Computed values

- the aqueous cleavage of the Ge-O bond of Ge(SiH3)3-OH (a cluster model of SiGe) by HF2⁻, 3 further explicit waters, etchant at 1 mol/L, associative path: ωB97M-V/C-PCM//B3LYP-D4 (remark: this method missed its lab check; the change with temperature is unreliable) log10 of the Eyring rate per bond in s⁻¹ (80 °C, 1 mol/L of etchant) 3.6
- oxidation of the Ge–Si bond in GeH(SiH₃)(OH)-SiH₃ (a cluster model of SiGe) by aqueous H₂O₂ in the presence of HCl, multi-step oxidation pathway, 3 extra explicit waters, 1 mol L⁻¹ pre-associated etchant: LC-ωPBE-D3(BJ)/SMD//B3LYP-D4 (remark: this method missed its lab check; the change with temperature is unreliable; ωB97M-V's barriers for Ge and SiGe are far above those from measured etch rates) log10 of the Eyring rate per bond in s⁻¹ (80 °C, 1 mol/L of preassociated etchant) -5.8
- reaction in which HF cleaves the B–O bond of the borosilicate glass model fragment B(OH)₂-OSi(OH)₃ in an aqueous medium, 4 extra explicit H2O, [etchant] = 1 M, associative pathway: ωB97M-V/C-PCM//B3LYP-D4 (remark: this method missed its lab check; the change with temperature is unreliable) log10 of the Eyring rate per bond in s⁻¹ (80 °C, 1 mol/L of etchant) 2.6
- hydrolysis of the Ge-Ge bond in Ge(GeH₃)(OH)₂-GeH₃ (a cluster model of germanium) in aqueous solution, no additional explicit waters, 1 M etchant, direct pathway without adduct formation: ωB97M-V/C-PCM//B3LYP-D4 (remark: this method missed its lab check; the change with temperature is unreliable; ωB97M-V's barriers for Ge and SiGe are far above those from measured etch rates) log10 of the Eyring rate per bond in s⁻¹ (80 °C, in pure water) -12.5, log10 of the Eyring rate per bond in s⁻¹ (160 °C, in pure water) -8.6
- aqueous etch step in which H2O cleaves the Ge-Ge bond of Ge(GeH₃)₃-GeH₃ (cluster model of Ge) with assistance from NH₃, 3 additional explicit water molecules, 1 M etchant, direct pathway without adduct formation: LC-ωPBE-D3(BJ)/SMD//B3LYP-D4 (remark: this method missed its lab check; the change with temperature is unreliable; ωB97M-V's barriers for Ge and SiGe are far above those from measured etch rates) log10 of the Eyring rate per bond in s⁻¹ (80 °C, 1 mol/L of etchant) -11.4
- aqueous cleavage of the Si-O bond of Si(OSiH3)2(O⁻)-OSiH3 (a cluster model of SiO2 in an alkali) by HF with H3O⁺, explicit solvation by 3 extra waters, 1 molar etchant in preassociated form, associative channel: LC-ωPBE-D3(BJ)/SMD//B3LYP-D4 (remark: this method missed its lab check; the change with temperature is unreliable) log10 of the Eyring rate per bond in s⁻¹ (80 °C, 1 mol/L of preassociated etchant) 5.9
- aqueous reaction of the HF₂⁻ ion with HfF₃-NH₂ (a model cluster for the oxidised surface of hafnium nitride) that breaks the Hf–N bond, 3 added explicit waters, c(etchant) = 1 mol/L, via initial addition of the new group to the metal: ωB97M-V/C-PCM//B3LYP-D4 (remark: this method missed its lab check; the change with temperature is unreliable; the metal has fewer neighbors than in many solids, so may react far more easily than its film; the metal may hold too few waters; ωB97M-V's barriers on metals are below measured ones) log10 of the Eyring rate per bond in s⁻¹ (80 °C, 1 mol/L of etchant) 7.0
- aqueous cleavage of the Ge-O bond of GeH(GeH3)2-OH (a cluster model of germanium) by F⁻, 3 extra explicit H2O, [etchant] = 1 M, associative pathway: ωB97M-V/C-PCM//B3LYP-D4 (remark: this method missed its lab check; the change with temperature is unreliable) log10 of the Eyring rate per bond in s⁻¹ (80 °C, 1 mol/L of etchant) -0.8